First-principles data

r2SCAN+rVV10 predicts that the reaction O-H* + SiCl4 → O-SiCl3* + HCl (first ligand exchange) on alpha-cristobalite SiO2 (101) surface, single silanol coverage 4.9 /nm² (1.63 nm² simulation cell) (remark: this method missed its lab check on barriers) has a barrier height referenced to the adsorbed state of 0.86 eV, a transition-state energy relative to the separated reactants of 0.45 eV, a reverse activation barrier measured from the adsorbed final state of 1.38 eV and an effective energy barrier including the desorption step (largest climb from any state to any later state) of 0.86 eV.
RPBE//r2SCAN+rVV10 predicts that the reaction BCl3(g) → BCl2* + Cl* (dissociative adsorption) at the two atoms of one dimer (bare Si and bare Si) on otherwise Cl-terminated Si(001)-(2×1) (computational cell spanning 2.36 nm^2) (remark: r2SCAN+rVV10 missed its lab check on barriers; a barrierless path may exist) has an E_act (adsorbed reactants → TS) of 0.48 eV, a transition-state energy relative to the separated reactants of 0.67 eV, an energy barrier in the reverse direction of 1.74 eV and an overall Ea (max. rise from any state to a later state) of 0.67 eV.
rev-vdW-DF2//r2SCAN+rVV10 gives the reaction Cl* + H* → HCl(g) (recombinative desorption) at the two atoms of one dimer (Si-Cl and Si-H) on otherwise H-covered Si0.5Ge0.5(001)-2×1, strained to the lattice of Si (−2.0%) (2.36 nm² cell) (remark: r2SCAN+rVV10 missed its lab check on barriers; no saddle was found; one random arrangement of the alloy) a forward activation energy of 2.71 eV.
HSE06-D3(BJ)//r2SCAN+rVV10 predicts that the reaction ZrCl4 → ZrCl3* + Cl* (dissociative adsorption) on bare HfO2(-111) slab of the monoclinic polymorph (1.31 nm² simulation cell) (remark: r2SCAN+rVV10 missed its lab check on barriers) has a barrier height referenced to the adsorbed state of 0.47 eV, a transition-state energy relative to the separated reactants of -3.29 eV and a reverse barrier height Eb,rev of 0.17 eV.
ωB97M-V//r2SCAN+rVV10 predicts that the reaction N-H* + Hf(OiPr)4 → N-Hf(OiPr)3* + iPrOH (Hf(OiPr)4 = tetraisopropoxohafnium) at a full inhibitor layer of acetylacetone (enol) (bound by Hacac + NH2* → C5H7O2* + NH3; 3.4 per nm²), less one molecule per cell, on NH2/NH-terminated amorphous Si3N4 (4.3 NH2/nm², 4.3 NH/nm²) (1.16 nm² periodic slab model) (remark: not checked against measurements; crowded by its periodic images; from a constrained structure, not a true saddle; its edge-sharing tetrahedra may be unusually reactive; one patch of a glass that a learned potential made; the slab has a lower form) has a surface reaction barrier starting from the adsorbed state of 2.49 eV.
RPBE//r2SCAN+rVV10 predicts that the reaction PH3(g) → PH2* + H* (dissociative adsorption) at the two atoms of one dimer (bare Ge and bare Ge) on clean Ge(001)-(2×1) (2.56 nm² simulation cell) (remark: r2SCAN+rVV10 missed its lab check on barriers) has a barrier height referenced to the adsorbed state of 0.87 eV, a transition-state energy relative to the separated reactants of 0.47 eV and a reverse barrier height Eb,rev of 1.31 eV.
r2SCAN+rVV10 predicts that the etch step *NbCl2 + *Cl → NbCl3(g) (the Nb is an adatom, and takes Cl from the terrace) on Nb(110) + 4.9 Cl nm⁻² (terrace) (in-plane supercell area: 1.23 nm2) (remark: not checked against measurements; the saddle may be that of another motion) has a barrier height of 0.57 eV and a reverse reaction barrier with the products still adsorbed of 0.43 eV.
rev-vdW-DF2//r2SCAN+rVV10 gives the reaction H(g) + H* → H2(g) (abstraction by a radical) at a surface N atom on H-covered AlN(000-1) (H on three top atoms in four, 1.00 nm² cell) (remark: r2SCAN+rVV10 missed its lab check on barriers) a barrier height referenced to the adsorbed state of 0.20 eV, a transition-state energy relative to the separated reactants of 0.08 eV, a reverse activation barrier measured from the adsorbed final state of 0.23 eV and an effective energy barrier including the desorption step (largest climb from any state to any later state) of 0.20 eV.
RPBE//r2SCAN+rVV10 predicts that the reaction O-H* + MoCp2H2 → O-MoH2(C5H5)* + CpH (MoCp2H2 = bis(cyclopentadienyl)dihydridomolybdenum) on TiN(111), with a full layer of O in the places of the next N, and H on one O in three (0.93 nm² cell) (remark: r2SCAN+rVV10 missed its lab check on barriers; a higher saddle may lie on the way; a lower path may exist) has a surface reaction barrier starting from the adsorbed state of 2.81 eV and a transition-state energy relative to the separated reactants of 2.86 eV.
rev-vdW-DF2//r2SCAN+rVV10 gives the reaction Mo(PhEt)2 → C16H19Mo* + H* (by C-H scission; Mo(PhEt)2 = bis(ethylbenzene)molybdenum) at a full inhibitor layer of 3-hexyne (bound by hexyne → C6H9* + ½ H2; 3.4 per nm²) on bare W(110) (1.48 nm² cell) (remark: not checked against measurements) a surface reaction barrier starting from the adsorbed state of 2.11 eV.
r2SCAN+rVV10 predicts that the reaction O-H* + SnMe4 → O-SnMe3* + CH4 (first ligand exchange) on OH-covered a-InGaZnO4 with 6.9 OH sites per nm² (computational cell spanning 1.16 nm^2) (remark: this method missed its lab check on barriers; one patch of a glass that a learned potential made) has an E_act (adsorbed reactants → TS) of 1.11 eV, a transition-state energy relative to the separated reactants of 0.39 eV, an E(TS) − E(adsorbed products) of 1.81 eV and an overall Ea (max. rise from any state to a later state, incl. desorption) of 1.11 eV.
HSE06-D3(BJ)//r2SCAN+rVV10 predicts that the ligand transfer F* + AlCl(CH3)2 → CH3* + AlFCl(CH3), which hands CH3 to a top Al atom (originally bonded to 3 O and 3 F) on fluorinated (0001)-oriented alpha-phase Al2O3, fluorine areal density 15.3×10¹⁴ cm⁻² (in-plane supercell area: 1.37 nm2) (remark: r2SCAN+rVV10 missed its lab check on barriers; a surface atom is also pulled from its site) has an E(TS) − E(adsorbed state) of 1.79 eV, a transition-state energy relative to the separated reactants of 1.29 eV and a reverse reaction barrier with the products still adsorbed of 0.80 eV.